ordered BiSbTe1.5Se1.5 [#6] by revTPSS (remark: doubtful: it includes the strain energy of another functional's geometry) -> formation energy -0.25 eV atom⁻¹
MnAu2 [#139] by LDA -> density of states within about 0.2 eV of the Fermi energy 0.309 states/eV per atom, mean Fermi velocity ⟨v_F⟩ 8.049 10⁵ m/s, electron spin polarization in an energy window around E_F -2.25 %, max. atomic spin moment m_s 3.704 μ_B [lab value: ordered moment 3.04 μB (tetragonal, for Mn, 290 K)]
CdZnSSe [P3m1], Cu substituting for Zn (site 3 of 3), 1 in 9 by PBEsol -> unit-cell parameter a 3.989 Å, lattice parameter c 20.29 Å, average bond length at the dopant site (4 nearest neighbors) 2.357 Å, ΔV_atom/V_atom -1.035 %
TiTa3O8 [#10] by PET-OMat-S (machine-learned potential) -> Debye temperature from elastic constants 508.3 K
CsKMnH6 [F-43m] by LDA -> max. atomic spin moment m_s 3.352 μ_B
t-HfO2, (100) slab, 5.3 Å film by PBEsol -> ionization potential 4.61 eV
Cd2PCl, (11-20) film, about 9 Å thick (on the ordered crystal's own axes), with As for the outermost P by r²SCAN+D3(BJ) -> EA 4.20 eV
Co3V2Si4 [#164] by r2SCAN -> density of states within about 0.4 eV of the Fermi energy 0.415 states/eV per atom
BaSnF4, Vac(Sn)⁰ center in a sheet, 24-atom cell by HSE06@PBE -> calculated ε(lowest unoccupied) − ε(highest occupied) 2.459 eV
TaWS2Se2 [P-6m2], Bi substituting for Se, 1 in 8 by LDA (remark: doubtful: it includes the strain energy of another functional's geometry) -> ΔE_sub 2.19 eV
β-Si3N4, (0001) slab, 7.3 Å film by HSE06@PBE -> calculated energy band gap 3.27 eV [lab value: bulk Si3N4 (amorphous): band gap 5.0 eV (approximate value)]
Li3Au2F5 [Immm] by PBEsol -> density of states within about 0.4 eV of the Fermi energy 0.243 states/eV per atom
ZrGeTe4 [#36], Vac(Te)⁰ center (site 1 of 4), 36-atom cell, from the pure elements by PBEsol (remark: doubtful: it includes the strain energy of another functional's geometry) -> formation enthalpy 0.69 eV
MnP-type PtGe, As(Ge) center, 1 in 16 by rev-vdW-DF2 (remark: doubtful: it includes the strain energy of another functional's geometry) -> ΔE_sub 0.62 eV
Au3CuSn4 [#164] by PBE+D3(BJ) -> density of states within about 0.4 eV of the Fermi energy 0.341 states/eV per atom
cubic InAs [#216] by r2SCAN -> unit-cell parameter a 6.109 Å [lab value: a = 6.058 Å (cubic)]